{"formula": "zinc chloride (ZnCl₂)", "sg": "R3̄m", "case": "ultrathin sheet, layer count 1", "xc": "RPBE+D3+U", "electron affinity [eV]": 2.76}
{"formula": "CdZnTe₂", "sg": "P3m1", "case": "(112̄0) face, thickness t = 6.8 Å", "xc": "PBE+D4", "electron affinity [eV]": 3.37}